Calculated properties

- Zr5Sb3S [P63/mcm], (0001) surface, ending in Zr3Sb3 over Zr2S: r2SCAN work function 3.8 eV
- tetragonal Mo5Si3 [I4/mcm], (100) surface, ending in Mo over Si: r2SCAN work function 4.1 eV
- CaRu2Ge2 [I4/mmm], (001) surface, ending in Ca over Ge: r2SCAN work function 2.3 eV
- BaRuRhGe2 [I-4m2, #119], (001) surface, terminated by half a layer of Ba, with Ge beneath: r2SCAN work function 1.4 eV
- CaMg4Sn2 [P42/mnm, #136], (110) surface, terminated by half a layer of Mg, with Ca2Sn2 beneath: r2SCAN work function 3.4 eV
- delta-Pd2Al3 [P-3m1, #164], (01-11) surface, Al-terminated, with Pd beneath: r2SCAN work function 4.4 eV
- ScAgGe [P-62m], (10-10) surface, ending in half a plane of ScAgGe over Ag: r2SCAN work function 4.0 eV
- MnP-type MoAs [Pnma], (001) surface, ending in As over Mo: r2SCAN work function 4.7 eV